We ran DFT (PBEsol) on the (001) facet of MnP-type NiSi (thickness t = 11.0 Å) and found that its electron work function is 4.46 eV. In experiments on NiSi (Pnma), the work function is 4.84 eV. We ran AM05 on a (010) slab of Si2 Ti1 (around 8 angstroms thick, outermost silicon swapped out for aluminum) and found that its electron work function is 4.31 eV.